{"compound": "Mg4Ag", "space_group": "I4/m", "method": "DFT (r2SCAN)", "ħω_p [eV]": 6.61, "Fermi-surface rms average of vF [×10⁵ m/s]": 11.0, "product of resistivity and mean free path [×10⁻¹⁶ Ω m²]": 13.1, "lowest Drude plasma frequency [eV]": 6.20, "largest principal value of ωp [eV]": 6.80, "ρ × λ (best axis) [×10⁻¹⁶ Ω m²]": 12.3}
{"compound": "CrCo4Ni", "space_group": "P4/mmm", "method": "DFT (r2SCAN)", "ħω_p [eV]": 5.40, "Fermi-surface rms average of vF [×10⁵ m/s]": 3.67, "product of resistivity and mean free path [×10⁻¹⁶ Ω m²]": 6.97, "lowest Drude plasma frequency [eV]": 4.66, "largest principal value of ωp [eV]": 5.74, "ρ × λ (best axis) [×10⁻¹⁶ Ω m²]": 6.09}
{"compound": "Zr2AlB2", "space_group": "Cmmm", "method": "DFT (r2SCAN)", "ħω_p [eV]": 3.72, "Fermi-surface rms average of vF [×10⁵ m/s]": 5.47, "product of resistivity and mean free path [×10⁻¹⁶ Ω m²]": 20.4, "lowest Drude plasma frequency [eV]": 3.11, "largest principal value of ωp [eV]": 4.36, "ρ × λ (best axis) [×10⁻¹⁶ Ω m²]": 14.5}
{"compound": "ThMgZn", "space_group": "P-62m", "method": "DFT (r2SCAN)", "ħω_p [eV]": 1.85, "Fermi-surface rms average of vF [×10⁵ m/s]": 2.63, "product of resistivity and mean free path [×10⁻¹⁶ Ω m²]": 41.8, "lowest Drude plasma frequency [eV]": 1.70, "largest principal value of ωp [eV]": 2.12, "ρ × λ (best axis) [×10⁻¹⁶ Ω m²]": 34.2}
{"compound": "Sc2HfZn6", "space_group": "P6/mmm", "method": "DFT (r2SCAN)", "ħω_p [eV]": 4.71, "Fermi-surface rms average of vF [×10⁵ m/s]": 5.14, "product of resistivity and mean free path [×10⁻¹⁶ Ω m²]": 12.2, "lowest Drude plasma frequency [eV]": 3.88, "largest principal value of ωp [eV]": 6.05, "ρ × λ (best axis) [×10⁻¹⁶ Ω m²]": 7.70}
{"compound": "Hf2Ni3P3", "space_group": "Pnma", "method": "DFT (r2SCAN)", "ħω_p [eV]": 2.40, "Fermi-surface rms average of vF [×10⁵ m/s]": 2.70, "product of resistivity and mean free path [×10⁻¹⁶ Ω m²]": 24.7, "lowest Drude plasma frequency [eV]": 2.15, "largest principal value of ωp [eV]": 2.70, "ρ × λ (best axis) [×10⁻¹⁶ Ω m²]": 19.8}
{"compound": "AmZnPO", "space_group": "R-3m", "method": "DFT (r2SCAN)", "ħω_p [eV]": 1.09, "Fermi-surface rms average of vF [×10⁵ m/s]": 1.39, "product of resistivity and mean free path [×10⁻¹⁶ Ω m²]": 66.7, "lowest Drude plasma frequency [eV]": 0.83, "largest principal value of ωp [eV]": 1.19, "ρ × λ (best axis) [×10⁻¹⁶ Ω m²]": 61.6}
{"compound": "Ho5NiPb3", "space_group": "P6_3/mcm", "method": "DFT (r2SCAN)", "ħω_p [eV]": 2.26, "Fermi-surface rms average of vF [×10⁵ m/s]": 2.49, "product of resistivity and mean free path [×10⁻¹⁶ Ω m²]": 27.0, "lowest Drude plasma frequency [eV]": 1.75, "largest principal value of ωp [eV]": 3.03, "ρ × λ (best axis) [×10⁻¹⁶ Ω m²]": 17.2}